Calculated properties

| Crystal | System | Method | Remark | Result |
|---|---|---|---|---|
| reaction HfCpNCl* + H* → HfCpN* + HCl* on Hf/N-terminated HfN(100) | - | optB88-vdW//rev-vdW-DF2 | the same calculation in rev-vdW-DF2 missed its lab check; only an estimate, as no saddle converged; a reactant or product has no intact minimum | E_a relative to separately adsorbed reactants 3.71 eV |
| rhombohedral perovskite LaAlO₃ | Ag hopping between interstitial positions, path: the lowest for long-range travel, charge +1 | DFT (PBEsol) | not checked against measurements | activation energy for migration 1.29 eV |
| an O vacancy with added H near the interface of orthorhombic Hf0.5Zr0.5O2(100) on amorphous SiO2 | 5.7 Å into the amorphous SiO2 from interface 1 | hybrid DFT (HSE06) | one site in one model; this method missed its lab check | E_t − E_V (+1/0, o-Hf₀.₅Zr₀.₅O₂) 4.20 eV; E_t − E_V (0/-1, o-Hf₀.₅Zr₀.₅O₂) 5.17 eV |
| gaseous HfCp2 | name: bis(cyclopentadienyl)hafnium | G0W0@ωB97X-D3(BJ)//ωB97X-D3(BJ) | not checked against measurements; a ground state's spin is unsure | E_B of occupied level 13 (numbered from the HOMO, degenerate levels grouped) 22.4 eV; E_B of occupied level 14 (numbered from the HOMO, degenerate levels grouped) 26.7 eV; E_B of occupied level 15 (numbered from the HOMO, degenerate levels grouped) 38.2 eV; E_B of occupied level 16 (numbered from the HOMO, degenerate levels grouped) 39.0 eV |